Simulation summary

Formula	Symmetry	System	Functional	θD from the mean sound velocity [K]	experimental value
In2ScN3	P-3m1	-	PBEsol	561.3	-
WNb3	P4/mmm	-	r2SCAN	227.8	-
InGaAlP3	Imm2	-	PET-OMAD-S (machine-learned potential)	365.1	-
Sr4TeO3	Pm-3m	-	PBEsol	332.2	-
ZrMoC2	P-6m2	-	PBEsol	643.5	-
In2PN	R3m	-	PBEsol	288.8	-
rutile GeO2	P4_2/mnm	under 1.5 GPa	PBEsol	726.6	GeO2 (rutile, P42/mnm) at ambient pressure: Debye temperature 773.3 K (293 K, from elastic constants, Hill average of single-crystal elastic constants, ultrasonic pulse)
PtAg	P4/mmm	-	r2SCAN	224.9	-
ZrVC2	P4/mmm	-	LDA	808.5	-
Sn3PbO8	Immm	-	PBEsol	448.5	-
PbTa2O6	P-31m	-	LDA	326.0	-
HfNbC2	P4/mmm	-	PBEsol	643.3	-
Nb6SnSb	Pm-3	-	PBEsol	347.4	-
LaSe	Fm-3m	cell parameters taken from LaSb	r2SCAN	194.3	unstrained LaSe (NaCl type, Fm-3m): Debye temperature 231 K (calorimetric, from specific heat at helium temperatures)
beta1-NiZn	P4/mmm	-	PBEsol	414.2	-
CSi7	P-4m2	-	PBEsol	655.1	-